Computed values

According to r²SCAN, a platinum-for-palladium substitution (Pt_Pd) (site 4 of 5) in TaFePd₁₄ (P4/mmm) (1 of 28 replaced) has an electronic density of states near the Fermi level (within about 0.4 eV) of 0.888 states/eV per atom, a spin polarisation of the electronic states near the Fermi level of -14.39 %, a total spin moment m_s of the cell of 9.481 μB and a max. atomic spin moment m_s of 3.603 μB. According to r²SCAN, Sc₂V₃O₈ (C2/m) has an a of 10.59 Å, a b-axis length of 5.739 Å, a lattice parameter c of 4.934 Å, a mass density of 4.377 g/cc, a mean NN distance of 1.976 Å and an interaxial angle β in the conventional cell of 110.3 deg. At the HSE level, the (11-20) surface of Ti2Au2C (R-3m) (10.6 Å film) shows a vacuum work function of 3.81 eV. At the MGGAC level, CoGe (Pnma) shows an electronic density of states near the Fermi level (within about 0.2 eV) of 0.714 states/eV per atom.